[r²SCAN with HSE06 band edges] spinel Sn3N4 in No. 227, nitrogen monovacancy, in equilibrium with the phases into which the crystal would decompose: defect formation energy at the valence band maximum (q = +3) = -1.59 eV, defect formation energy at the valence band maximum (q = +2) = -1.01 eV, defect formation energy at the valence band maximum (q = +1) = -0.26 eV, defect formation energy at the valence band maximum (q = 0) = 1.37 eV
[DFT-r2SCAN] Ti5VC6 in C2/m, neutral V vacancy, V-rich: unrelaxed formation energy E_f = 8.62 eV, change in net magnetisation = 0.0 μ_B
[r²SCAN+rVV10 with HSE06 band edges] Hg2MgS3 in No. 44, lithium atom occupying a magnesium lattice site, in the growth that favours it most: defect formation enthalpy with the Fermi energy at midgap = 0.30 eV
[DFT-HSE06] Be4Te3Se(001) surface in No. 115, terminated by a half layer of Be over Te, Be, Te, Be and Te, from the bulk band edges: conduction band minimum below the vacuum level = 2.85 eV